Computed values

Calculations on a nanosheet of InGeS3 with DFT-PBEsol yield an ionization energy of 6.3 eV.
Calculations on the (010) surface of Be2CdSe3 in Fdd2 (17.4 Å film) with DFT-PBEsol yield an ionization energy of 5.7 eV.